Formula, Case, Functional, Remark, Mean bond distance of the stretching bonds [angstrom], Cartesian force constant of the bonded pair projected onto the bond axis [eV/Å²], Relative contribution of the named vibration to the band [%]
α-cristobalite SiO2(101) slab bearing 4.9 single silanols (≡Si-OH) per square nanometer of surface, "band of the O-C stretch of CH3 bonded to O (mixed with the Hf-O stretch of O bonded to C and Hf; the higher in wavenumber of 2 such; one mode per cell) at the reacting site after the step O-Hf(OMe)3* + H2O → O-Hf(OH)(OMe)2* + MeOH (earlier: Hf(OMe)4 monomer binds at O-H and loses OMe as MeOH), 1.6 nm² supercell", r2SCAN+rVV10, the product may have lower forms, 1.398, 23.2, 77